DFT results

1. c-In2O3, Fe_{In} center, charge +2, spin 3/2, on the In site with 6 O at a mean 2.18 Å, about S6 symmetry, nucleus: In with 6 O at 2.17 to 2.23 Å, 5.07 Å from the atom with the most spin, mean of 6 alike: HSE06 (remark: the isotropic part lacks core polarization) principal ¹¹⁵In hyperfine value (smallest in size) 1.04 MHz, principal ¹¹⁵In hyperfine value (middle in size) 1.10 MHz, principal ¹¹⁵In hyperfine value (largest in size) 1.45 MHz